With GGA-PBE, we obtain for the (11-20) surface of CdCoTe2 (space group R3m) (6.4 Å film) (remark: not the ground state) a magnetic moment of 0.58 μB/atom.

Calculations on the (11-20) surface of CoAg2Sn2 (space group P-6m2) (4.4 Å film) with GGA-PBEsol yield a magnetic moment of 0.20 μB/atom.

With WC, we obtain for NiPt2Pd (space group #47) a magnetic moment of 0.40 μB/atom.

Calculations on the AgAuNi2(010) surface (space group #12) (8.3 Å film) with GGA-PBE yield a magnetic moment of 0.24 μB/atom.